We ran r2SCAN on LaY3Mg2 (P4/mmm) and found that its V_zz(Mg) is 0.05 ×10²¹ V/m².

We ran r2SCAN+rVV10 on Ba8Pd2As (P-1) and found that its V_zz(As) is -0.39 ×10²¹ V/m², its As-site field-gradient asymmetry parameter is 0.98, its As quadrupolar coupling constant C_Q (absolute value) is 2.91 MHz and its highest As NQR frequency is 1.67 MHz.

When SrZn (Cmcm) is calculated with r2SCAN, the V_zz(Sr) is -2.16 ×10²¹ V/m², the Sr-site field-gradient asymmetry parameter is 0.76, the Sr quadrupolar coupling constant C_Q (absolute value) is 15.9 MHz, the highest Sr NQR frequency is 2.53 MHz, the V_zz(Zn) is -3.40 ×10²¹ V/m² and the Zn-site field-gradient asymmetry parameter is 0.46.

When SrLa4Pt4 (I4/m) is calculated with r2SCAN, the V_zz(Pt) is -11.5 ×10²¹ V/m² and the Pt-site field-gradient asymmetry parameter is 0.28.